DFT results

Ba-Au-Ga compound BaAu2Ga (R-3m) / DFT (PBEsol) / density of states N(E) averaged over approximately EF ± 0.2 eV: 0.465 states/eV per atom / mean Fermi velocity ⟨vF⟩: 6.923 10⁵ m/s / shear modulus (VRH average): 20.12 GPa / VRH Young's modulus: 54.22 GPa / c11: 101.3 GPa / c12: 53.36 GPa
Zr-Ru-Zn compound Zr2RuZn (P4/mmm) / optB86b-vdW / density of states N(E) averaged over approximately EF ± 0.2 eV: 0.518 states/eV per atom
Ca2AuZn3 (Cm) / BEEF-vdW / density of states N(E) averaged over approximately EF ± 0.2 eV: 0.592 states/eV per atom
AlBNP (Pmm2) / HISS / density of states N(E) averaged over approximately EF ± 0.2 eV: 0.136 states/eV per atom